When Ti(NH<sub>3</sub>)I<sub>2</sub>(ads) → Ti(NH<sub>3</sub>)I(ads) + I(ads) on TiN(100) with mixed N/Ti termination is calculated with rev-vdW-DF2 (remark: this method puts whole depositions too far uphill), the ΔE<sub>r</sub> (each adsorbed species calculated separately) is 0.86 eV.
We ran RPA+rSE@PBEsol//r2SCAN+rVV10 on β-Si<sub>3</sub>N<sub>4</sub>(0001) with 6.0 F and 6.0 NH per nm² and adsorbed H<sub>2</sub>S (adsorbed as the whole molecule, 0.67 per square nanometre) (remark: not checked against measurements) and found that its adsorption energy E<sub>ads</sub> (negative = exothermic) is -0.28 eV.
We ran HSE06 hybrid DFT on the point defect C<sub>Se</sub> in 2H-molybdenum diselenide in #194 (remark: a further charge may be stable) and found that its highest thermodynamically stable charge state is 0.00 e and its minimum stable charge state is -1 e.
When gaseous NbMe⁺ (quartet, cation of: methylniobium) is calculated with r2SCAN-D4//ωB97X-D3(BJ) (remark: the doublet is spin-contaminated, so the true gap may differ much), the ΔE<sub>el</sub>(quartet → doublet) is 0.57 eV.
We ran PBE0-D3(BJ)//ωB97X-D3(BJ) on the CFBr<sub>2</sub>⁺ + I + 2e⁻ channel in electron ionization of gaseous CFBr<sub>2</sub>I and found that its thermochemical threshold at 0 K is 9.81 eV.
We ran rev-vdW-DF2 on the reaction Ru(CH3)Cp(CO)* → Ru(CH3)(Cp)* + CO* on Ru(0001) (remark: this method missed its lab check) and found that its reaction barrier measured from the adsorbed reactant is 0.21 eV.
We ran r2SCAN + SOC on Al<sub>3</sub>Y<sub>2</sub>Si<sub>2</sub> in #12 (structure optimized with r2SCAN, axes chosen so that a > c > b) and found that its resistivity-mean free path product ρλ in the constant-λ approximation (from the orientationally averaged conductivity) is 19.6 ×10⁻¹⁶ Ω m².
We ran RPBE//r2SCAN+rVV10 on the reaction O-AlMe2* + O3 → O-AlMe(CH2-OOOH)* (oxidant's insertion; following O-H* + AlMe3 → O-AlMe2* + CH4; the grafted Al is bonded to one O and one OH of the surface) on hydroxylated α-Al<sub>2</sub>O<sub>3</sub>(0001) with 15.3 bridging OH/nm² (1.37 nm² surface cell) (remark: not checked against measurements; an electron probably moves on adsorption; its electronic state is in doubt; the surface has already gained unpaired spins) and found that its energy of adsorption before reaction, with negative values for bound states is -0.22 eV.
We ran r2SCAN+rVV10 on the band of the symmetric C-H stretch of CH3 bonded to N (4 modes per cell) at the reacting site before the step O-H* + O-Hf(C5H5)(NMe2)2* → (O)2Hf(C5H5)(NMe2)* + HNMe2 (earlier: HfCp(NMe2)3 binds at O-H and loses NMe2 as HNMe2) on a-SiO<sub>2</sub> with 4.1 surface OH sites per nm² (cell area 1.5 nm²) (remark: such values missed their lab check in r2SCAN+rVV10; one small patch, and a learned potential made the glass) and found that its lowest harmonic normal-mode frequency within the band is 2940 cm-1, its position of the band's highest-lying mode in the harmonic approximation is 2962 cm-1, its harmonic vibrational frequency for an electric field normal to the surface is 2943 cm-1 and its harmonic wavenumber for an electric field parallel to the surface is 2954 cm-1.
We ran DFT (PBEsol) on magnesium oxide in #225 (under (110)[001] shear, all other stress components relaxed) and found that its τ<sub>true</sub>(γ = 1.4%) is 2.04 GPa, its τ<sub>true</sub>(γ = 3.5%) is 5.11 GPa, its τ<sub>true</sub>(γ = 7%) is 10.2 GPa, its τ<sub>true</sub>(γ = 10.5%) is 15.2 GPa, its τ<sub>true</sub>(γ = 14%) is 20.2 GPa and its τ<sub>true</sub>(γ = 17.5%) is 25.1 GPa.
When the reaction WCl5 → WCl4* + Cl* (dissociative adsorption) on Mo(110) surface, no adsorbates or surface termination groups (1.12 nm² surface cell) is calculated with r2SCAN+rVV10 (remark: not checked against measurements), the ΔE<sub>rxn</sub> from the separated reactants to the product is -6.49 eV and the reaction energy for the lowest-energy site found, from separated reactants to product is -7.39 eV.
We ran r2SCAN+rVV10 on isolated Ca atom on substrate-free 1H-WS<sub>2</sub> single layer with a through-thickness S divacancy, one S atom missing from each face at the same lateral site (at the saddle point for penetration through the sheet) and found that its vertical distance from the sheet midplane is 0.00 Å, its electrons lost by Ca according to Bader charge analysis is 1.08 e, its Ca magnetic moment (Hirshfeld) is 0.00 Bohr magnetons, its total magnetization is 0 Bohr magnetons, its shortest Ca–W distance d<sub>min</sub> is 2.41 Å and its shortest Ca–S distance d<sub>min</sub> is 2.99 Å.
When the formation of Rh(SiH<sub>3</sub>)(CO)<sub>4</sub> from RhH(CO)<sub>4</sub> and SiH<sub>2</sub> via gas-phase insertion is calculated with PW6B95-D3(BJ)//ωB97X-D3(BJ) (remark: the same calculation in ωB97M-V missed its lab check on transition metals' reaction enthalpies), the enthalpy of reaction at 298 K is -275.0 kJ/mol.
We ran r2SCAN+rVV10//rev-vdW-DF2 on CH<sub>3</sub>C/NiAl(110), Al/Ni-terminated surface (surface cell area 0.94 nm²) (remark: not checked against measurements) and found that its average formation energy per adsorbate at a coverage of 7.5 nm⁻², relative to gas-phase CH<sub>4</sub> and H<sub>2</sub> is 2.37 eV, its average formation energy per adsorbate at a coverage of 8.5 nm⁻², relative to gas-phase CH<sub>4</sub> and H<sub>2</sub> is 2.39 eV and its average formation energy per adsorbate at a coverage of 9.6 nm⁻², relative to gas-phase CH<sub>4</sub> and H<sub>2</sub> is 2.71 eV.
We ran r2SCAN with semicore states on an O atom (bonded to 1 In and 2 Ga at 1.87 to 2.26 Å) in a-InGaZnO (In:Ga:Zn = 1:1:2) (quenched sample no. 1, free of defects) (remark: such values missed their lab check; a learned potential made the glass) and found that its ¹⁷O quadrupolar coupling constant C_Q is -4.00 MHz.
We ran r2SCAN+rVV10 with HSE06 band edges on the point defect Li<sub>Mo</sub> in 2H-molybdenum disulfide (remark: a lower state may be missing; such peaks were too low in GaN) and found that its E<sub>em</sub> (radiative h⁺ capture, initial charge -2) is 0.89 eV.